DFT results

Boltzmann equation in PET-MAD (on a structure that the potential relaxed and DFT didn't) gives CaLa2O2Se2 in R-3m (temperature: 300) a direction-averaged lattice thermal conductivity at 300 K from the phonon BTE with a machine-learning interatomic potential of 6.30 W/(m·K), a lattice thermal conductivity (LTC) along the highest-LTC direction, MLFF-based BTE, 300 K of 6.80 W/(m·K), a lowest principal lattice thermal conductivity (LTC) at 300 K from a phonon BTE calculation with a machine learning potential (MLP) of 5.30 W/(m·K), a κL,max/κL,min at 300 K (MLIP, BTE) of 1.29, a direction-averaged LTC in the isotopically pure limit at 300 K (MLP-based phonon BTE) of 6.50 W/(m·K) and a mean ratio of phonon linewidth to phonon frequency at 300 K from the Boltzmann equation with MLIP force constants of 1.7 %.

Boltzmann equation in PET-OMat, on a structure that the potential relaxed and DFT didn't predicts that VRuAs in F-43m (temperature: 300) has a direction-averaged lattice thermal conductivity at 300 K from the phonon BTE with a machine-learning interatomic potential of 20.46 W/(m·K), a lattice thermal conductivity (LTC) along the highest-LTC direction, MLFF-based BTE, 300 K of 20.46 W/(m·K), a lowest principal lattice thermal conductivity (LTC) at 300 K from a phonon BTE calculation with a machine learning potential (MLP) of 20.46 W/(m·K), a κL,max/κL,min at 300 K (MLIP, BTE) of 1.00, a direction-averaged LTC in the isotopically pure limit at 300 K (MLP-based phonon BTE) of 20.91 W/(m·K) and a mean ratio of phonon linewidth to phonon frequency at 300 K from the Boltzmann equation with MLIP force constants of 0.4 %.

Boltzmann equation in PET-MAD, on a structure that the potential relaxed and DFT didn't predicts that LiCu2VS4 in P-42m, #111 (temperature: 300) has a direction-averaged lattice thermal conductivity at 300 K from the phonon BTE with a machine-learning interatomic potential of 5.49 W/(m·K), a lattice thermal conductivity (LTC) along the highest-LTC direction, MLFF-based BTE, 300 K of 7.30 W/(m·K), a lowest principal lattice thermal conductivity (LTC) at 300 K from a phonon BTE calculation with a machine learning potential (MLP) of 1.86 W/(m·K), a κL,max/κL,min at 300 K (MLIP, BTE) of 3.91, a direction-averaged LTC in the isotopically pure limit at 300 K (MLP-based phonon BTE) of 5.53 W/(m·K) and a mean ratio of phonon linewidth to phonon frequency at 300 K from the Boltzmann equation with MLIP force constants of 2.9 %.

Boltzmann equation in PET-MAD (on a structure that the potential relaxed and DFT didn't) gives PdSeS in Pca21, #29 (temperature: 300) a direction-averaged lattice thermal conductivity at 300 K from the phonon BTE with a machine-learning interatomic potential of 8.10 W/(m·K), a lattice thermal conductivity (LTC) along the highest-LTC direction, MLFF-based BTE, 300 K of 13.30 W/(m·K), a lowest principal lattice thermal conductivity (LTC) at 300 K from a phonon BTE calculation with a machine learning potential (MLP) of 0.40 W/(m·K), a κL,max/κL,min at 300 K (MLIP, BTE) of 35.54, a direction-averaged LTC in the isotopically pure limit at 300 K (MLP-based phonon BTE) of 8.30 W/(m·K) and a mean ratio of phonon linewidth to phonon frequency at 300 K from the Boltzmann equation with MLIP force constants of 0.9 %.

Boltzmann equation in PET-MAD, on a structure that the potential relaxed and DFT didn't gives PtSnSb in P21/c (temperature: 300) a direction-averaged lattice thermal conductivity at 300 K from the phonon BTE with a machine-learning interatomic potential of 6.45 W/(m·K), a lattice thermal conductivity (LTC) along the highest-LTC direction, MLFF-based BTE, 300 K of 8.21 W/(m·K), a lowest principal lattice thermal conductivity (LTC) at 300 K from a phonon BTE calculation with a machine learning potential (MLP) of 3.66 W/(m·K), a κL,max/κL,min at 300 K (MLIP, BTE) of 2.24, a direction-averaged LTC in the isotopically pure limit at 300 K (MLP-based phonon BTE) of 6.53 W/(m·K) and a mean ratio of phonon linewidth to phonon frequency at 300 K from the Boltzmann equation with MLIP force constants of 0.8 %.

Boltzmann equation in PET-MAD, on a structure that the potential relaxed and DFT didn't gives KBeAs in P-6m2, #187 (temperature: 300, grain: 50) a direction-averaged lattice thermal conductivity at 300 K from the phonon BTE with a machine-learning interatomic potential of 15.43 W/(m·K), a lattice thermal conductivity (LTC) along the highest-LTC direction, MLFF-based BTE, 300 K of 20.97 W/(m·K), a lowest principal lattice thermal conductivity (LTC) at 300 K from a phonon BTE calculation with a machine learning potential (MLP) of 4.36 W/(m·K), a κL,max/κL,min at 300 K (MLIP, BTE) of 4.81, a direction-averaged LTC in the isotopically pure limit at 300 K (MLP-based phonon BTE) of 15.72 W/(m·K) and a mean ratio of phonon linewidth to phonon frequency at 300 K from the Boltzmann equation with MLIP force constants of 0.6 %.

Boltzmann equation in PET-MAD, on a structure that the potential relaxed and DFT didn't gives PtHf2Se3S3 in P3m1, #156 (temperature: 300) a direction-averaged lattice thermal conductivity at 300 K from the phonon BTE with a machine-learning interatomic potential of 12.52 W/(m·K), a lattice thermal conductivity (LTC) along the highest-LTC direction, MLFF-based BTE, 300 K of 18.61 W/(m·K), a lowest principal lattice thermal conductivity (LTC) at 300 K from a phonon BTE calculation with a machine learning potential (MLP) of 0.33 W/(m·K), a κL,max/κL,min at 300 K (MLIP, BTE) of 56.09, a direction-averaged LTC in the isotopically pure limit at 300 K (MLP-based phonon BTE) of 12.85 W/(m·K) and a mean ratio of phonon linewidth to phonon frequency at 300 K from the Boltzmann equation with MLIP force constants of 1.7 %.

Boltzmann equation in PET-MAD (on a structure that the potential relaxed and DFT didn't) predicts that Na4HgP2 in R-3m, #166 (temperature: 300) has a direction-averaged lattice thermal conductivity at 300 K from the phonon BTE with a machine-learning interatomic potential of 2.50 W/(m·K), a lattice thermal conductivity (LTC) along the highest-LTC direction, MLFF-based BTE, 300 K of 2.60 W/(m·K), a lowest principal lattice thermal conductivity (LTC) at 300 K from a phonon BTE calculation with a machine learning potential (MLP) of 2.40 W/(m·K), a κL,max/κL,min at 300 K (MLIP, BTE) of 1.10, a direction-averaged LTC in the isotopically pure limit at 300 K (MLP-based phonon BTE) of 2.50 W/(m·K) and a mean ratio of phonon linewidth to phonon frequency at 300 K from the Boltzmann equation with MLIP force constants of 4.1 %.

Boltzmann equation in PET-OMat (on a structure that the potential relaxed and DFT didn't) predicts that CoTaO4 in P2/c (temperature: 300) has a direction-averaged lattice thermal conductivity at 300 K from the phonon BTE with a machine-learning interatomic potential of 9.70 W/(m·K), a lattice thermal conductivity (LTC) along the highest-LTC direction, MLFF-based BTE, 300 K of 12.10 W/(m·K), a lowest principal lattice thermal conductivity (LTC) at 300 K from a phonon BTE calculation with a machine learning potential (MLP) of 7.20 W/(m·K), a κL,max/κL,min at 300 K (MLIP, BTE) of 1.69, a direction-averaged LTC in the isotopically pure limit at 300 K (MLP-based phonon BTE) of 9.80 W/(m·K) and a mean ratio of phonon linewidth to phonon frequency at 300 K from the Boltzmann equation with MLIP force constants of 1.5 %.

Boltzmann equation in PET-MAD, on a structure that the potential relaxed and DFT didn't gives Ag4SiO4 in I-4m2 (temperature: 300) a direction-averaged lattice thermal conductivity at 300 K from the phonon BTE with a machine-learning interatomic potential of 1.57 W/(m·K), a lattice thermal conductivity (LTC) along the highest-LTC direction, MLFF-based BTE, 300 K of 1.96 W/(m·K), a lowest principal lattice thermal conductivity (LTC) at 300 K from a phonon BTE calculation with a machine learning potential (MLP) of 0.80 W/(m·K), a κL,max/κL,min at 300 K (MLIP, BTE) of 2.46, a direction-averaged LTC in the isotopically pure limit at 300 K (MLP-based phonon BTE) of 1.58 W/(m·K) and a mean ratio of phonon linewidth to phonon frequency at 300 K from the Boltzmann equation with MLIP force constants of 5.4 %.

Boltzmann equation in PET-MAD, on a structure that the potential relaxed and DFT didn't predicts that sodium yttrium sulfide in R-3m, #166 (temperature: 300) has a direction-averaged lattice thermal conductivity at 300 K from the phonon BTE with a machine-learning interatomic potential of 5.41 W/(m·K), a lattice thermal conductivity (LTC) along the highest-LTC direction, MLFF-based BTE, 300 K of 6.77 W/(m·K), a lowest principal lattice thermal conductivity (LTC) at 300 K from a phonon BTE calculation with a machine learning potential (MLP) of 2.70 W/(m·K), a κL,max/κL,min at 300 K (MLIP, BTE) of 2.51, a direction-averaged LTC in the isotopically pure limit at 300 K (MLP-based phonon BTE) of 5.44 W/(m·K) and a mean ratio of phonon linewidth to phonon frequency at 300 K from the Boltzmann equation with MLIP force constants of 1.4 %.

Boltzmann equation in PET-MAD, on a structure that the potential relaxed and DFT didn't predicts that CaAl2ThO6 in P21/m, #11 (temperature: 300) has a direction-averaged lattice thermal conductivity at 300 K from the phonon BTE with a machine-learning interatomic potential of 5.77 W/(m·K), a lattice thermal conductivity (LTC) along the highest-LTC direction, MLFF-based BTE, 300 K of 6.26 W/(m·K), a lowest principal lattice thermal conductivity (LTC) at 300 K from a phonon BTE calculation with a machine learning potential (MLP) of 5.24 W/(m·K), a κL,max/κL,min at 300 K (MLIP, BTE) of 1.19, a direction-averaged LTC in the isotopically pure limit at 300 K (MLP-based phonon BTE) of 5.78 W/(m·K) and a mean ratio of phonon linewidth to phonon frequency at 300 K from the Boltzmann equation with MLIP force constants of 2.3 %.

Boltzmann equation in PET-MAD, on a structure that the potential relaxed and DFT didn't gives RbScO2 in Pna21, #33 (temperature: 300) a direction-averaged lattice thermal conductivity at 300 K from the phonon BTE with a machine-learning interatomic potential of 1.45 W/(m·K), a lattice thermal conductivity (LTC) along the highest-LTC direction, MLFF-based BTE, 300 K of 1.62 W/(m·K), a lowest principal lattice thermal conductivity (LTC) at 300 K from a phonon BTE calculation with a machine learning potential (MLP) of 1.32 W/(m·K), a κL,max/κL,min at 300 K (MLIP, BTE) of 1.22, a direction-averaged LTC in the isotopically pure limit at 300 K (MLP-based phonon BTE) of 1.45 W/(m·K) and a mean ratio of phonon linewidth to phonon frequency at 300 K from the Boltzmann equation with MLIP force constants of 6.8 %.

Boltzmann equation in PET-MAD, on a structure that the potential relaxed and DFT didn't gives Ba3In2P4 in C2/c, #15 (temperature: 300) a direction-averaged lattice thermal conductivity at 300 K from the phonon BTE with a machine-learning interatomic potential of 1.42 W/(m·K), a lattice thermal conductivity (LTC) along the highest-LTC direction, MLFF-based BTE, 300 K of 1.58 W/(m·K), a lowest principal lattice thermal conductivity (LTC) at 300 K from a phonon BTE calculation with a machine learning potential (MLP) of 1.25 W/(m·K), a κL,max/κL,min at 300 K (MLIP, BTE) of 1.26, a direction-averaged LTC in the isotopically pure limit at 300 K (MLP-based phonon BTE) of 1.43 W/(m·K) and a mean ratio of phonon linewidth to phonon frequency at 300 K from the Boltzmann equation with MLIP force constants of 2.0 %.

Boltzmann equation in PET-MAD, on a structure that the potential relaxed and DFT didn't gives CsBaSb in P63/mmc, #194 (temperature: 300) a direction-averaged lattice thermal conductivity at 300 K from the phonon BTE with a machine-learning interatomic potential of 1.08 W/(m·K), a lattice thermal conductivity (LTC) along the highest-LTC direction, MLFF-based BTE, 300 K of 1.09 W/(m·K), a lowest principal lattice thermal conductivity (LTC) at 300 K from a phonon BTE calculation with a machine learning potential (MLP) of 1.07 W/(m·K), a κL,max/κL,min at 300 K (MLIP, BTE) of 1.02, a direction-averaged LTC in the isotopically pure limit at 300 K (MLP-based phonon BTE) of 1.08 W/(m·K) and a mean ratio of phonon linewidth to phonon frequency at 300 K from the Boltzmann equation with MLIP force constants of 3.7 %.

Boltzmann equation in PET-MAD, on a structure that the potential relaxed and DFT didn't predicts that Rb2LiCoF6 in P-3m1 (temperature: 300) has a direction-averaged lattice thermal conductivity at 300 K from the phonon BTE with a machine-learning interatomic potential of 1.76 W/(m·K), a lattice thermal conductivity (LTC) along the highest-LTC direction, MLFF-based BTE, 300 K of 2.64 W/(m·K), a lowest principal lattice thermal conductivity (LTC) at 300 K from a phonon BTE calculation with a machine learning potential (MLP) of 1.31 W/(m·K), a κL,max/κL,min at 300 K (MLIP, BTE) of 2.01, a direction-averaged LTC in the isotopically pure limit at 300 K (MLP-based phonon BTE) of 1.78 W/(m·K) and a mean ratio of phonon linewidth to phonon frequency at 300 K from the Boltzmann equation with MLIP force constants of 3.9 %.

Boltzmann equation in PET-OMAD, on a structure that the potential relaxed and DFT didn't gives PdAu2O4 in P4/m, #83 (temperature: 300) a direction-averaged lattice thermal conductivity at 300 K from the phonon BTE with a machine-learning interatomic potential of 65.24 W/(m·K), a lattice thermal conductivity (LTC) along the highest-LTC direction, MLFF-based BTE, 300 K of 141.44 W/(m·K), a lowest principal lattice thermal conductivity (LTC) at 300 K from a phonon BTE calculation with a machine learning potential (MLP) of 27.13 W/(m·K), a κL,max/κL,min at 300 K (MLIP, BTE) of 5.21, a direction-averaged LTC in the isotopically pure limit at 300 K (MLP-based phonon BTE) of 66.89 W/(m·K) and a mean ratio of phonon linewidth to phonon frequency at 300 K from the Boltzmann equation with MLIP force constants of 0.4 %.

Boltzmann equation in PET-MAD, on a structure that the potential relaxed and DFT didn't predicts that RbLaO2 in R-3m, #166 (temperature: 300) has a direction-averaged lattice thermal conductivity at 300 K from the phonon BTE with a machine-learning interatomic potential of 3.44 W/(m·K), a lattice thermal conductivity (LTC) along the highest-LTC direction, MLFF-based BTE, 300 K of 4.34 W/(m·K), a lowest principal lattice thermal conductivity (LTC) at 300 K from a phonon BTE calculation with a machine learning potential (MLP) of 1.66 W/(m·K), a κL,max/κL,min at 300 K (MLIP, BTE) of 2.62, a direction-averaged LTC in the isotopically pure limit at 300 K (MLP-based phonon BTE) of 3.45 W/(m·K) and a mean ratio of phonon linewidth to phonon frequency at 300 K from the Boltzmann equation with MLIP force constants of 3.8 %.

Boltzmann equation in PET-MAD, on a structure that the potential relaxed and DFT didn't predicts that Ba2As3P4I in P21/m, #11 (temperature: 300) has a direction-averaged lattice thermal conductivity at 300 K from the phonon BTE with a machine-learning interatomic potential of 0.70 W/(m·K), a lattice thermal conductivity (LTC) along the highest-LTC direction, MLFF-based BTE, 300 K of 0.75 W/(m·K), a lowest principal lattice thermal conductivity (LTC) at 300 K from a phonon BTE calculation with a machine learning potential (MLP) of 0.61 W/(m·K), a κL,max/κL,min at 300 K (MLIP, BTE) of 1.23, a direction-averaged LTC in the isotopically pure limit at 300 K (MLP-based phonon BTE) of 0.70 W/(m·K) and a mean ratio of phonon linewidth to phonon frequency at 300 K from the Boltzmann equation with MLIP force constants of 2.4 %.

Boltzmann equation in PET-MAD, on a structure that the potential relaxed and DFT didn't gives ordered Hf0.5Ti0.5O2 in P2/c, #13 (temperature: 300) a direction-averaged lattice thermal conductivity at 300 K from the phonon BTE with a machine-learning interatomic potential of 4.53 W/(m·K), a lattice thermal conductivity (LTC) along the highest-LTC direction, MLFF-based BTE, 300 K of 5.58 W/(m·K), a lowest principal lattice thermal conductivity (LTC) at 300 K from a phonon BTE calculation with a machine learning potential (MLP) of 3.40 W/(m·K), a κL,max/κL,min at 300 K (MLIP, BTE) of 1.64, a direction-averaged LTC in the isotopically pure limit at 300 K (MLP-based phonon BTE) of 4.54 W/(m·K) and a mean ratio of phonon linewidth to phonon frequency at 300 K from the Boltzmann equation with MLIP force constants of 3.0 %.

Boltzmann equation in PET-MAD, on a structure that the potential relaxed and DFT didn't predicts that K2Pt in Fm-3m, #225 (temperature: 300) has a direction-averaged lattice thermal conductivity at 300 K from the phonon BTE with a machine-learning interatomic potential of 2.47 W/(m·K), a lattice thermal conductivity (LTC) along the highest-LTC direction, MLFF-based BTE, 300 K of 2.47 W/(m·K), a lowest principal lattice thermal conductivity (LTC) at 300 K from a phonon BTE calculation with a machine learning potential (MLP) of 2.47 W/(m·K), a κL,max/κL,min at 300 K (MLIP, BTE) of 1.00, a direction-averaged LTC in the isotopically pure limit at 300 K (MLP-based phonon BTE) of 2.48 W/(m·K) and a mean ratio of phonon linewidth to phonon frequency at 300 K from the Boltzmann equation with MLIP force constants of 2.9 %.

Boltzmann equation in PET-MAD, on a structure that the potential relaxed and DFT didn't gives Hf2N2S in P-3m1, #164 (temperature: 300) a direction-averaged lattice thermal conductivity at 300 K from the phonon BTE with a machine-learning interatomic potential of 12.15 W/(m·K), a lattice thermal conductivity (LTC) along the highest-LTC direction, MLFF-based BTE, 300 K of 14.26 W/(m·K), a lowest principal lattice thermal conductivity (LTC) at 300 K from a phonon BTE calculation with a machine learning potential (MLP) of 7.94 W/(m·K), a κL,max/κL,min at 300 K (MLIP, BTE) of 1.80, a direction-averaged LTC in the isotopically pure limit at 300 K (MLP-based phonon BTE) of 12.28 W/(m·K) and a mean ratio of phonon linewidth to phonon frequency at 300 K from the Boltzmann equation with MLIP force constants of 1.1 %.

Boltzmann equation in PET-MAD, on a structure that the potential relaxed and DFT didn't predicts that ZnPtF6 in R-3, #148 (temperature: 300) has a direction-averaged lattice thermal conductivity at 300 K from the phonon BTE with a machine-learning interatomic potential of 5.83 W/(m·K), a lattice thermal conductivity (LTC) along the highest-LTC direction, MLFF-based BTE, 300 K of 7.04 W/(m·K), a lowest principal lattice thermal conductivity (LTC) at 300 K from a phonon BTE calculation with a machine learning potential (MLP) of 5.22 W/(m·K), a κL,max/κL,min at 300 K (MLIP, BTE) of 1.35, a direction-averaged LTC in the isotopically pure limit at 300 K (MLP-based phonon BTE) of 5.84 W/(m·K) and a mean ratio of phonon linewidth to phonon frequency at 300 K from the Boltzmann equation with MLIP force constants of 3.1 %.

Boltzmann equation in PET-MAD, on a structure that the potential relaxed and DFT didn't gives PtHf2Se4S2 in P3m1, #156 (temperature: 300) a direction-averaged lattice thermal conductivity at 300 K from the phonon BTE with a machine-learning interatomic potential of 11.96 W/(m·K), a lattice thermal conductivity (LTC) along the highest-LTC direction, MLFF-based BTE, 300 K of 17.80 W/(m·K), a lowest principal lattice thermal conductivity (LTC) at 300 K from a phonon BTE calculation with a machine learning potential (MLP) of 0.27 W/(m·K), a κL,max/κL,min at 300 K (MLIP, BTE) of 65.91, a direction-averaged LTC in the isotopically pure limit at 300 K (MLP-based phonon BTE) of 12.30 W/(m·K) and a mean ratio of phonon linewidth to phonon frequency at 300 K from the Boltzmann equation with MLIP force constants of 1.8 %.

Boltzmann equation in PET-MAD, on a structure that the potential relaxed and DFT didn't gives orthorhombic CaCl2 in Pnnm (temperature: 300) a direction-averaged lattice thermal conductivity at 300 K from the phonon BTE with a machine-learning interatomic potential of 2.06 W/(m·K), a lattice thermal conductivity (LTC) along the highest-LTC direction, MLFF-based BTE, 300 K of 2.21 W/(m·K), a lowest principal lattice thermal conductivity (LTC) at 300 K from a phonon BTE calculation with a machine learning potential (MLP) of 1.82 W/(m·K), a κL,max/κL,min at 300 K (MLIP, BTE) of 1.21, a direction-averaged LTC in the isotopically pure limit at 300 K (MLP-based phonon BTE) of 2.09 W/(m·K) and a mean ratio of phonon linewidth to phonon frequency at 300 K from the Boltzmann equation with MLIP force constants of 4.2 %. In the lab, CaCl2 (Pnnm) shows a thermal conductivity of 0.04 W/(cm K).

Boltzmann equation in PET-MAD (on a structure that the potential relaxed and DFT didn't) gives KNa3S4 in P-6m2 (temperature: 300) a direction-averaged lattice thermal conductivity at 300 K from the phonon BTE with a machine-learning interatomic potential of 1.30 W/(m·K), a lattice thermal conductivity (LTC) along the highest-LTC direction, MLFF-based BTE, 300 K of 1.50 W/(m·K), a lowest principal lattice thermal conductivity (LTC) at 300 K from a phonon BTE calculation with a machine learning potential (MLP) of 0.90 W/(m·K), a κL,max/κL,min at 300 K (MLIP, BTE) of 1.62, a direction-averaged LTC in the isotopically pure limit at 300 K (MLP-based phonon BTE) of 1.30 W/(m·K) and a mean ratio of phonon linewidth to phonon frequency at 300 K from the Boltzmann equation with MLIP force constants of 5.4 %.

Boltzmann equation in PET-MAD (on a structure that the potential relaxed and DFT didn't) gives MgTeO4 in Cmmm (temperature: 300) a direction-averaged lattice thermal conductivity at 300 K from the phonon BTE with a machine-learning interatomic potential of 28.80 W/(m·K), a lattice thermal conductivity (LTC) along the highest-LTC direction, MLFF-based BTE, 300 K of 48.10 W/(m·K), a lowest principal lattice thermal conductivity (LTC) at 300 K from a phonon BTE calculation with a machine learning potential (MLP) of 10.8 W/(m·K), a κL,max/κL,min at 300 K (MLIP, BTE) of 4.43, a direction-averaged LTC in the isotopically pure limit at 300 K (MLP-based phonon BTE) of 29.70 W/(m·K) and a mean ratio of phonon linewidth to phonon frequency at 300 K from the Boltzmann equation with MLIP force constants of 1.1 %.

Boltzmann equation in PET-MAD, on a structure that the potential relaxed and DFT didn't predicts that RbY2CuO4 in R-3m, #166 (temperature: 300) has a direction-averaged lattice thermal conductivity at 300 K from the phonon BTE with a machine-learning interatomic potential of 5.02 W/(m·K), a lattice thermal conductivity (LTC) along the highest-LTC direction, MLFF-based BTE, 300 K of 6.21 W/(m·K), a lowest principal lattice thermal conductivity (LTC) at 300 K from a phonon BTE calculation with a machine learning potential (MLP) of 2.64 W/(m·K), a κL,max/κL,min at 300 K (MLIP, BTE) of 2.35, a direction-averaged LTC in the isotopically pure limit at 300 K (MLP-based phonon BTE) of 5.05 W/(m·K) and a mean ratio of phonon linewidth to phonon frequency at 300 K from the Boltzmann equation with MLIP force constants of 2.9 %.

Boltzmann equation in PET-MAD, on a structure that the potential relaxed and DFT didn't predicts that BaAu2O4 in I41/a, #88 (temperature: 300) has a direction-averaged lattice thermal conductivity at 300 K from the phonon BTE with a machine-learning interatomic potential of 9.41 W/(m·K), a lattice thermal conductivity (LTC) along the highest-LTC direction, MLFF-based BTE, 300 K of 9.72 W/(m·K), a lowest principal lattice thermal conductivity (LTC) at 300 K from a phonon BTE calculation with a machine learning potential (MLP) of 9.26 W/(m·K), a κL,max/κL,min at 300 K (MLIP, BTE) of 1.05, a direction-averaged LTC in the isotopically pure limit at 300 K (MLP-based phonon BTE) of 9.44 W/(m·K) and a mean ratio of phonon linewidth to phonon frequency at 300 K from the Boltzmann equation with MLIP force constants of 1.8 %.

Boltzmann equation in PET-MAD, on a structure that the potential relaxed and DFT didn't gives Ba2ZnP2 in Ibam, #72 (temperature: 300) a direction-averaged lattice thermal conductivity at 300 K from the phonon BTE with a machine-learning interatomic potential of 1.89 W/(m·K), a lattice thermal conductivity (LTC) along the highest-LTC direction, MLFF-based BTE, 300 K of 2.39 W/(m·K), a lowest principal lattice thermal conductivity (LTC) at 300 K from a phonon BTE calculation with a machine learning potential (MLP) of 1.36 W/(m·K), a κL,max/κL,min at 300 K (MLIP, BTE) of 1.75, a direction-averaged LTC in the isotopically pure limit at 300 K (MLP-based phonon BTE) of 1.90 W/(m·K) and a mean ratio of phonon linewidth to phonon frequency at 300 K from the Boltzmann equation with MLIP force constants of 2.8 %.

Boltzmann equation in PET-OMAD (on a structure that the potential relaxed and DFT didn't) predicts that YZnPO in R-3m, #166 (temperature: 300) has a direction-averaged lattice thermal conductivity at 300 K from the phonon BTE with a machine-learning interatomic potential of 7.80 W/(m·K), a lattice thermal conductivity (LTC) along the highest-LTC direction, MLFF-based BTE, 300 K of 9.00 W/(m·K), a lowest principal lattice thermal conductivity (LTC) at 300 K from a phonon BTE calculation with a machine learning potential (MLP) of 5.20 W/(m·K), a κL,max/κL,min at 300 K (MLIP, BTE) of 1.73, a direction-averaged LTC in the isotopically pure limit at 300 K (MLP-based phonon BTE) of 8.00 W/(m·K) and a mean ratio of phonon linewidth to phonon frequency at 300 K from the Boltzmann equation with MLIP force constants of 2.0 %.

Boltzmann equation in PET-MAD, on a structure that the potential relaxed and DFT didn't predicts that lanthanum tungsten nitride in Pna21, #33 (temperature: 300) has a direction-averaged lattice thermal conductivity at 300 K from the phonon BTE with a machine-learning interatomic potential of 3.75 W/(m·K), a lattice thermal conductivity (LTC) along the highest-LTC direction, MLFF-based BTE, 300 K of 4.56 W/(m·K), a lowest principal lattice thermal conductivity (LTC) at 300 K from a phonon BTE calculation with a machine learning potential (MLP) of 2.60 W/(m·K), a κL,max/κL,min at 300 K (MLIP, BTE) of 1.76, a direction-averaged LTC in the isotopically pure limit at 300 K (MLP-based phonon BTE) of 3.76 W/(m·K) and a mean ratio of phonon linewidth to phonon frequency at 300 K from the Boltzmann equation with MLIP force constants of 2.6 %.